First-principles data

Q: What does r2SCAN on HSE06 geometries give for the complex formed by a Mg dopant on a Si site and a Ti dopant on a Si site in beta-silicon nitride (charge -1, spin 1/2, about C1 symmetry, nucleus: Si with 4 N at 1.72 to 1.74 Å, 1.74 Å from the atom with the most spin, the lower in isotropic coupling's size of 2 such) (remark: the isotropic part lacks core polarization)?
A: The isotropic part of the ²⁹Si hyperfine tensor is 27.3 MHz and the ²⁹Si anisotropic HFCC A$_{aniso}$ (A∥ = A$_{iso}$ + 2A_aniso) is 0.41 MHz.

Q: What does DFT-r2SCAN give for antipolar orthorhombic (Pbca) HfO2 with Y on 6.25% of the cation sites and Nb on 6.25% of the cation sites (clamped to the polar phase's (001) plane at -2% biaxial strain, in its own lowest orientation, one quasi-random Hf28Y2Nb2O64 cell) (remark: not checked against measurements)?
A: The energy above the polar Pca2_1 film is -41.7 meV per formula unit.

Q: What does HSE06 ΔSCF on r2SCAN geometries give for an O atom (of a hydroxyl; neighbours Ga at 1.88 Å (which has 4 O), Ga at 1.93 Å (5 O); H at 0.979 Å; 0.98 Å from the defect) at an O vacancy holding two H (charge +2; as one H on metal and a hydroxyl; the missing O was bonded to 3 Ga; nearest metals Ga at 1.9 Å, Ga at 2.3 Å, Ga at 2.5 Å, Ga at 2.7 Å and Ga at 2.9 Å) in amorphous-phase Ga$_{2}$O$_{3}$ (remark: a learned potential made the glass; without the cell's charged background, about 0.2 eV higher per unit of positive charge)?
A: The O 1s core-level binding energy shift relative to the O average in the defect-free film is 1.92 eV.

Q: What does harmonic transition-state theory on RPBE//rev-vdW-DF2 give for the reaction Ni(tmeda)Cl2* → NiCl2* + tmeda* on Ni/Si-terminated NiSi(111) precovered with 2.6 H per nm² (1.54 nm² cell, tmeda: tetramethylethylenediamine) (remark: an adsorbed state may be short-lived; the path may rise further; only an estimate, as no saddle converged; may be too fast, as any rise to the separated fragments isn't counted; may be bound too weakly, as this method favours another spin)?
A: The log10 of the rate constant of the forward reaction in s⁻¹ at 200 °C is 10.2, the log10 of the rate constant of the forward reaction in s⁻¹ at 300 °C is 10.6 and the log10 of the rate constant of the forward reaction in s⁻¹ at 400 °C is 10.9.

Task: estimate the harmonic transition-state theory on rev-vdW-DF2 result for the reaction (CH3)3CNH2* → CH3C(CH2)(CH3)NH2* + H* on Ru(0001) precovered with 1.3 cod per nm² (1.59 nm² cell, cod: 1,5-cyclooctadiene) (remark: this method missed its lab check on clean surfaces' barriers; any barrier to entering the layer is left out; may be too fast, as any rise to the separated fragments isn't counted).
Answer: log₁₀ of the reaction probability per gas-surface collision at 300 °C, without blocking by the layer -0.1

Task: estimate the RPBE//r2SCAN+rVV10 result for the etch step (*GeH)(*Si)2SiH + Cl2(g) → (*Si)2SiHCl + *GeHCl (Cl2 breaking the Si-Ge dimer bond) on H-covered Si$_{0.5}$Ge$_{0.5}$(100) surface (2×1, 1 H on each dimer atom) (target Si bound before the step to H at 1.49 Å, Ge at 2.46 Å and two Si neighbours at 2.35 and 2.36 Å, 2.46 Å bond severed, in-plane cell area 1.22 nm²) (remark: r2SCAN+rVV10 missed its lab check on barriers; a lower path may exist; for an etchant aimed at that atom, though a free one may go elsewhere; one random arrangement of the alloy; the molecule's second half may instead land elsewhere or escape).
Answer: activation energy of the reverse reaction 2.84 eV

Q: What does DFT-r2SCAN give for S on P's site at the perfect screw dislocation in InP [F-43m] (Burgers vector 1/2⟨110⟩, line along ⟨110⟩, core structure: glide set, reconstructed with a double period, one defect per 16.7 Å of line)?
A: The S nearest-neighbour distance at the dislocation core (q = +1) is 2.51 Å, the Löwdin charge on S at the dislocation core in charge state +1 is -0.33 e, the separation between the most favourable binding site and the centre of the dislocation core in charge state +1 is 0.4 Å and the excess Voronoi volume of its most stable site in the clean dislocation core, for charge state +1 is -3.9 %.

Q: What does r2SCAN+rVV10 give for the reaction PH3(g) → PH2* + H* (dissociative adsorption; PH2 goes to the Ga atom and H to the As atom) at two bonded surface atoms (bare Ga and bare As) on clean GaAs(110) with its in-plane lattice constants changed by +3.0% (cell cross-section 1.44 nm² parallel to the surface) (remark: this method missed its lab check on barriers)?
A: The E$_{a}$ (relative to the adsorbed state) is 1.28 eV, the energy of the transition state above the separated reactants is 0.45 eV and the reverse reaction barrier is 1.09 eV.